Al6BAs7 (No. 160) was studied in PET-OMat-S (machine-learned potential), where its cell volume per atom equals 22 Å^3/atom.